DFT results

r²SCAN predicts that a neutral O vacancy in B-type AlP3O9 (P21/c) (site 4e at 0.07 0.15 0.14, O-rich) has an unrelaxed E_form of 5.04 eV and a change in total magnetic moment of 0.0 Bohr magnetons.

r²SCAN predicts that a (10-10)-oriented surface of Fe3Sc2Si (#194) (Sc2Fe termination above 2 Fe) has a direction-averaged surface stress (tensile positive) of 1.2 N/m.

r2SCAN with HSE06 band edges predicts that a Li_i center in trigonal LN (growth conditions giving the lowest defect formation energy) (remark: further charges may be stable) has a defect formation energy at mid-gap of -0.65 eV.

r2SCAN with HSE06 band edges predicts that a F_O center in HfBi2CaO6 (#146) (9b site (0.03, 0.75, 0.61), under growth conditions most favorable to the defect) (remark: further charges may be stable) has a defect formation energy at mid-gap of 0.29 eV.

r2SCAN+rVV10 gives yttrium oxyiodide (YOI) (#129) a distance to the convex hull of 0.0 meV atom⁻¹, a cohesion energy of 5.93 eV atom⁻¹, a crystal density of 5.44 g/cm³ and an energy of formation including the spin-orbit interaction of -3.037 eV atom⁻¹.

HSE gives Ga on W's site in 2H-WS2 (P63/mmc) (remark: further charges may be stable) a reorganization energy for electron capture by the q = 0 defect of 0.06 eV, a PL peak position for radiative electron capture by the 0 charge state of 1.03 eV and a FWHM at 300 K of the luminescence from electron capture by a centre of charge 0 of 0.13 eV.

HSE predicts that a (111)-oriented surface of antiperovskite PbCa3O (#221) (half a layer of O termination above Ca3Pb, from the bulk band edges) has an electron affinity of 3.2 eV.

HSE predicts that a (001)-oriented surface of ScAsS3 (#62) (S termination above As, from the bulk band edges) has an electron affinity of 4.9 eV.

r²SCAN predicts that a (100)-oriented surface of PdSr2 (#62) (Sr termination above Sr) has a specific surface energy of 0.4 J/m^2.

r²SCAN gives a (10-11)-oriented surface of thallium pyrovanadate (Tl4V2O7) (#164) (2 O termination above Tl) a shift of the outer O atoms toward the vacuum, relative to the slab midplane of -0.14 Å.

r2SCAN+U predicts that a (100)-oriented surface of mullite-type Ga2Fe2Bi2O9 (Bi termination above GaO, from the bulk band edges) has an electron affinity of 2.5 eV.

r²SCAN predicts that the (110) surface of Y2FeGaC (P4/mmm) (ending in half a plane of Y over FeGaC) has a shift of the outer Y atoms toward the vacuum, relative to the slab midplane of -0.14 Å.

r2SCAN+rVV10 with HSE06 band edges predicts that an As_i center in CaAl2Si2-type Cd2BaAs2 (#164) (growth conditions giving the lowest defect formation energy) (remark: further charges may be stable) has a defect formation energy at mid-gap of 2.46 eV.

r2SCAN+rVV10 predicts that a (101)-oriented surface of Ba2As (#139) (half a layer of Ba termination above Ba and As) has a direction-averaged surface stress (tensile positive) of 0.5 N/m.

r²SCAN gives a (110)-oriented surface of B2 IrSc (IrSc termination above IrSc) a work function Φ of 4.2 eV.

r2SCAN+U gives a random alloy of Ta2V0.25Ni0.75O6 (P42/mnm) a cell volume per atom of 11 Å³/atom.